Al, (110) surface plane, 8.5 Å film by DFT (PBEsol) => density of states N(E) averaged over approximately E<sub>F</sub> ± 0.2 eV 0.542 states/eV per atom